{"formula": "amorphous In-Zn oxide (In:Zn = 5:1)", "case": "O atom (bonded to 4 In; 3.07 Å from the defect) at an O vacancy (charge +2; the missing O was bonded to 3 In; nearest metals In at 2.1 Å, In at 2.1 Å, In at 2.7 Å, Zn at 3.0 Å and In at 3.8 Å)", "xc": "LAK on r2SCAN geometries", "remark": "such values missed their lab check; a learned potential made the glass", "electric quadrupole coupling constant C_Q of the O-17 nucleus [MHz]": -2.43}
{"formula": "amorphous indium gallium zinc oxide with an atomic ratio of In:Ga:Zn = 3:1:2", "case": "O atom (bonded to 2 In and 1 Ga; 3.37 Å from the defect) at an O vacancy with one H 2.1 Å away (charge -1; as H on metal; the missing O was bonded to 3 In; the metals nearest to the vacant site are In at 1.8 Å, In at 2.1 Å, In at 2.5 Å, In at 3.7 Å and In at 3.7 Å)", "xc": "DFT-r2SCAN", "remark": "such values missed their lab check; a learned potential made the glass; the structure isn't a minimum in HSE06; it may ionize in a larger cell; metals trap two of the electrons, and in HSE06 such forms are almost never as stable as charge +1", "electric quadrupole coupling constant C_Q of the O-17 nucleus [MHz]": 5.38, "EFG tensor asymmetry": 0.34}
{"formula": "amorphous indium gallium zinc oxide with an atomic ratio of In:Ga:Zn = 3:1:1", "case": "O atom (bonded to 1 In and 2 Ga; 3.76 Å from the defect) at an O vacancy (charge +2; the missing O was bonded to 4 In; nearest metals In at 2.2 Å, In at 2.5 Å, In at 2.6 Å, In at 2.7 Å and In at 3.1 Å)", "xc": "DFT-r2SCAN", "remark": "such values missed their lab check; a learned potential made the glass", "electric quadrupole coupling constant C_Q of the O-17 nucleus [MHz]": 5.06, "EFG tensor asymmetry": 0.35}
{"formula": "amorphous indium gallium zinc oxide with an atomic ratio of In:Ga:Zn = 1:1:2", "case": "O atom (neighbours Zn at 1.91 Å (which has 4 O), Zn at 1.96 Å (5 O), Zn at 2.03 Å (4 O), Zn at 2.05 Å (4 O); 2.58 Å from the defect) at interstitial H (charge -1; as H on metal; nearest metals Zn at 1.8 Å, Zn at 1.8 Å, Zn at 2.5 Å, Zn at 2.7 Å and In at 3.0 Å)", "xc": "DFT-r2SCAN", "remark": "such values missed their lab check; a learned potential made the glass; usually not the lowest form at this charge; the sign means little, as η is near 1", "electric quadrupole coupling constant C_Q of the O-17 nucleus [MHz]": 1.82, "EFG tensor asymmetry": 0.96}